1T-hafnium(IV) sulfide, Ti interstitial (Ti_{i}) by DD-RSH-CAM (remark: this charge state isn't settled) → nearest-neighbour Ti–S distance, charge state +4 2.31 Å, nearest-neighbour Ti–S distance, charge state +3 2.49 Å, nearest-neighbour Ti–S distance, charge state +2 2.55 Å, nearest-neighbour Ti–S distance, charge state +1 2.53 Å